VTi2Si3C6 (space group P3m1), at 8 GPa | WC | electronic DOS in a window of about ±0.4 eV centered on the Fermi energy: 0.297 states/eV per atom
PtTi2Se2Te4 (space group P-6m2) | r2SCAN+rVV10 | D_calc: 6.634 g cm⁻³ | average nearest-neighbor distance ⟨dNN⟩: 2.707 Å | lattice parameter a: 3.736 Å | unit-cell edge length c: 19.86 Å | mean bond length between the Ti site and its 6 nearest neighbours: 2.784 Å
Sc5RuPd4 (space group P4/mmm) | SevenNet-l3i5 (machine-learned potential) | atomic volume: 18 Å³ per atom
RbNa3Ga4H4 (space group Pm) | DFT-PBEsol | heat of formation: -0.1 eV/atom